Computed values

| formula | space group | method | remark | ΔE_mix vs. Cmmm Fe₅Al₃ and Cmmm Ni₅Al₃ [meV per atom] |
|---|---|---|---|---|
| FeNi₄Al₃ | Cmmm, No. 65 | MS-PBEl | not the ground state; doubtful: it includes the strain energy of another functional's geometry | -16.78 |